EAM (force field) predicts that L11 NiCu (-2.4% strain applied along the [1$\bar{1}$00] axis) has an energy relative to the unstrained structure of 3.965 meV/atom and a longitudinal stress in uniaxial tension (+) or compression (−) of -4.564 GPa.